{"compound": "TaMnIrRh", "space_group": "I-4m2", "method": "r2SCAN meta-GGA", "remark": "doubtful: it relaxed to a cell whose proportions differ from the given one's by over 8%", "volume [Å³ per atom]": 15.0}
{"compound": "K3MgO12P3Zn2", "space_group": "C2", "method": "r2SCAN meta-GGA", "average electron effective mass [m0]": 0.53}
{"compound": "Pb4S2SeTe", "space_group": "R3m", "method": "r2SCAN50", "calculated lowest direct bandgap [eV]": 2.654}
{"compound": "LaCN2F", "space_group": "Cmcm", "method": "DFT (PBEsol)", "formation energy from the elements [eV per atom]": -1.76}
{"compound": "I6LiOs", "space_group": "R-3m", "system": "pressure: 1 GPa", "method": "DFT (PBEsol)", "electronic density of states near the Fermi level (within about 0.2 eV) [states/eV per atom]": 1.150, "spin polarization near the Fermi level [%]": -7.11, "largest atomic spin magnetic moment [μ_B]": 1.149}
{"compound": "C3H5N5", "space_group": "P21/c", "system": "pressure: 2 GPa", "method": "DD-RSH-CAM", "calculated VBM–CBM gap [eV]": 6.73}
{"compound": "CdHgS4Zn2", "space_group": "I-42m", "method": "Stillinger-Weber (force field)", "min. optical phonon freq. at Γ (imag. as negative) [cm^-1]": 98.73}
{"compound": "BGaSb2", "space_group": "Aem2", "method": "r2SCAN+rVV10", "formation energy from the elements [eV per atom]": 0.48}